With SevenNet-l3i5 (machine-learned potential), we obtain for a neutral Mg-on-Cu antisite defect (Mg_Cu) in magnesium copper antimonide MgCuSb [Cmc2_1, #36] (24-atom cell, chemical potentials of the pure elements) a formation energy of 0.3 eV. Calculations on a neutral Al-on-P antisite defect (Al_P) (next to 3 Al and 1 Ga) in Ga2Al2NP3 [R3m, #160] (32-atom cell, chemical potentials of the pure elements) with DFT (PBEsol) yield a formation energy of 3.5 eV. Calculations on a neutral Ge vacancy defect (Vac_Ge) (site 1 of 3) in Sn7Ge3Si4 [P1, #1] (42-atom cell, chemical potentials of the pure elements) with MACE-MPA-0 (machine-learned potential) (remark: doubtful: a label or description may not fit the structure that was computed) yield a formation energy of 1.6 eV. With HSE06 hybrid DFT, we obtain for a neutral Mg vacancy defect (Vac_Mg) in BaCaMg intermetallic [I4mm, #107] (27-atom cell, chemical potentials of the pure elements) (remark: doubtful: it includes the strain energy of another functional's geometry) a formation energy of 0.6 eV. With r2SCAN+D3(BJ)-ATM, we obtain for a neutral Mg vacancy defect (Vac_Mg) in barium magnesium sulfide BaMg2S3 [Immm, #71] (30-atom cell, chemical potentials of the pure elements) a formation energy of 6.0 eV. Calculations on a neutral Ag vacancy defect (Vac_Ag) in La2YAg intermetallic [C2/m, #12] (32-atom cell, chemical potentials of the pure elements) with HSE06 hybrid DFT (remark: doubtful: it includes the strain energy of another functional's geometry) yield a formation energy of 1.2 eV. Calculations on a neutral Nb vacancy defect (Vac_Nb) in tantalum niobium silicide TaNb4Si3 [C2/c, #15] (32-atom cell, chemical potentials of the pure elements) with r2SCAN meta-GGA yield a formation energy of 3.4 eV. With r2SCAN meta-GGA, we obtain for neutral H at an interstitial site (H_i) in Ru6Pt intermetallic [C2/m, #12] (35-atom host supercell, Ru-rich regime) a formation energy of 0.2 eV. Calculations on a neutral Ag vacancy defect (Vac_Ag) (site 1 of 2) in Ag3SiTe4 [Pmn2_1, #31] (32-atom cell, chemical potentials of the pure elements) with rMS-RPBEl (remark: doubtful: it includes the strain energy of another functional's geometry) yield a formation energy of 0.6 eV. Calculations on a neutral Mo vacancy defect (Va_Mo) (site 1 of 2) in Mo2V2S3Te5 [P3m1, #156] (36-atom cell, chemical potentials of the pure elements) with SOGGA (remark: doubtful: it includes the strain energy of another functional's geometry) yield a formation energy of 3.8 eV. With r2SCAN meta-GGA, we obtain for a neutral Pt vacancy defect (Vac_Pt) (site 2 of 4) in MoPt9In2 intermetallic [P4/mmm, #123] (24-atom cell, chemical potentials of the pure elements) a formation energy of 0.7 eV. Calculations on the neutral Te self-interstitial (Te_i) in gold gallium telluride AuGa5Te8 [C2, #5] (56-atom cell, chemical potentials of the pure elements) with r2SCAN+rVV10+SOC (remark: doubtful: it includes the strain energy of another functional's geometry) yield a formation energy of 1.8 eV. With DFT (PBEsol), we obtain for a neutral Al vacancy defect (Vac_Al) (12-fold site) in niobium chromium aluminum carbide Nb3CrAl2C2 [P3m1, #156] (32-atom cell, chemical potentials of the pure elements) a formation energy of 3.4 eV. Calculations on a neutral Sn vacancy defect (Vac_Sn) in MgScPd4Sn2 intermetallic [R-3m, #166] (32-atom cell, chemical potentials of the pure elements) with SevenNet-l3i5 (machine-learned potential) yield a formation energy of 1.8 eV. Calculations on a neutral Hf vacancy defect (Vac_Hf) in titanium hafnium niobium carbide Ti2HfNb2C5 [R3m, #160] (40-atom cell, chemical potentials of the pure elements) with HSE06 hybrid DFT (remark: doubtful: it includes the strain energy of another functional's geometry) yield a formation energy of 8.3 eV. With PET-MAD-S 1.6 (machine-learned potential), we obtain for a neutral Cu vacancy in BaCuBi [P63/mmc] (24-atom cell, from the pure elements) a formation energy of 0.2 eV.